HSE06@PBE gives the (0001) surface of α-quartz SiO2 [P3221] (10.9 Å film) an ionization energy of 9.8 eV. Experimentally, SiO2 (amorphous) has an ionisation energy of 9.4 eV.
r2SCAN meta-GGA gives a free-standing 2D crystal of ordered PbSe<sub>0.5</sub>S<sub>0.5</sub> an ionization energy of 4.6 eV.
PBE+D3(BJ) predicts that the (11-20) surface plane of AuInTe<sub>2</sub> [P3m1] (9.1 Å thin film) has an ionization energy of 5.0 eV.
r2SCAN meta-GGA gives the (11-20) surface plane of ordered InP<sub>0.5</sub>As<sub>0.5</sub> [R3m] (6.3 Å thin film) an ionization energy of 5.3 eV.
PBE+D3 gives the (100) surface plane of Bi<sub>2</sub>Ca<sub>2</sub>OSr<sub>2</sub> [Imm2] (4.8 Å thin film) an ionization energy of 2.0 eV.
GGA-PBEsol gives the (100) surface plane of ordered K<sub>0.4</sub>Na<sub>0.6</sub>Cl [I4/mmm] (6.3 Å thin film) an ionization energy of 5.8 eV.
r2SCAN+D3(BJ)-ATM predicts that the (100) surface plane of Ba<sub>2</sub>K<sub>5</sub>Sb<sub>3</sub> [I4/mmm] (11.6 Å thin film) has an ionization energy of 2.5 eV.
GGA-PBEsol predicts that the (10-10) surface plane of CdHg<sub>3</sub>S<sub>3</sub>Se<sub>3</sub>Zn<sub>2</sub> [P31m] (12.4 Å thin film) has an ionization energy of 5.7 eV.
revPBE predicts that a (11-20)-oriented slab of ordered Cd<sub>0.5</sub>Hg<sub>0.5</sub>S (about 8 Å thick, with selenium in place of the outermost sulfur) has an ionization energy of 5.6 eV.
r2SCAN meta-GGA predicts that a neutral Se vacancy (site 3 of 3) in a sheet of SnPt2S3Se3 (27-atom cell) has an ionization energy of 5.5 eV.
HSE06@PBE gives the (10-10) surface plane of gallium nitride (11.2 Å thin film) an ionization energy of 6.5 eV. Experiment gives GaN (P63mc) an ionisation energy of 7.5 eV (p-type; sum of electron affinity and band gap).
SCAN predicts that the (010) surface plane of monoclinic sodium hydroxide [P2<sub>1</sub>/m] (5.1 Å thin film) has an ionization energy of 4.5 eV.
RPBE predicts that the (11-20) surface plane of CdH<sub>2</sub>SnSr [P3m1] (7.1 Å thin film) has an ionization energy of 3.9 eV.
vdW-DF-cx predicts that the (010) surface of Ta2O5 [Cmmm] (6.6 Å film) has an ionization energy of 5.5 eV.
GGA-PBEsol predicts that the (11-20) surface of ZnSnSb2 [R3m] (4.4 Å film) has an ionization energy of 4.8 eV.
HSE06@PBE predicts that a (110)-oriented slab of sodium lanthanum oxide (approximately 8 Å thick) has an ionization energy of 4.4 eV.